r2SCAN + defect scattering theory run on Ta (space group Im3̄m, #229), Rh on a lattice site finished: residual resistivity in the dilute limit = 2.30 μΩ cm per at.%